{"formula": "a-In-Ga-O (cation ratio In:Ga = 1:1)", "case": "O atom (bonded to 1 In and 2 Ga; 3.61 Å from the defect) at an O vacancy holding one H (charge +1; as H on metal; the missing O was bonded to 1 In and 2 Ga; nearest metals Ga at 1.9 Å, In at 2.2 Å, Ga at 2.4 Å, Ga at 2.9 Å and Ga at 3.5 Å)", "xc": "LAK on r2SCAN geometries", "remark": "such values missed their lab check; a learned potential made the glass", "quadrupole coupling C_Q of ¹⁷O [MHz]": 4.83}
{"formula": "a-In-Zn-O (cation ratio In:Zn = 1:3)", "case": "O atom (bonded to 2 In and 2 Zn; 3.93 Å from the defect) at an O vacancy holding one H (charge -1; as H on metal; the missing O was bonded to 3 In and 1 Zn; nearest metals In at 1.6 Å, In at 2.0 Å, Zn at 2.3 Å, In at 2.7 Å and In at 3.6 Å)", "xc": "HSE06 on r2SCAN geometries", "remark": "such values missed their lab check; a learned potential made the glass; it may ionize in a larger cell; metals trap two of the electrons, and in HSE06 such forms are almost never as stable as charge +1", "quadrupole coupling C_Q of ¹⁷O [MHz]": 3.00}
{"formula": "a-In-Ga-O (cation ratio In:Ga = 1:2)", "case": "O atom (bonded to 1 In and 2 Ga; 3.05 Å from the defect) at an O vacancy (charge 0; the missing O was bonded to 3 Ga; nearest metals Ga at 1.6 Å, Ga at 2.0 Å, Ga at 2.1 Å, In at 3.3 Å and Ga at 3.4 Å)", "xc": "HSE06 on r2SCAN geometries", "remark": "such values missed their lab check; a learned potential made the glass; includes a lasting rearrangement of the glass", "quadrupole coupling C_Q of ¹⁷O [MHz]": 5.59}
{"formula": "amorphous In-Ga-Zn-O (In:Ga:Zn = 3:2:1)", "case": "O atom (bonded to 1 In, 1 Ga and 1 Zn; 2.66 Å from the defect) at an O vacancy with one H 2.4 Å away (charge -1; as H on metal; the missing O was bonded to 1 In, 1 Ga and 2 Zn; the metals nearest to the vacant site are In at 1.7 Å, In at 1.9 Å, Ga at 2.5 Å, In at 2.5 Å and In at 3.4 Å)", "xc": "LAK on r2SCAN geometries", "remark": "such values missed their lab check; a learned potential made the glass; it may ionize in a larger cell; metals trap two of the electrons, and in HSE06 such forms are almost never as stable as charge +1", "quadrupole coupling C_Q of ¹⁷O [MHz]": -4.31}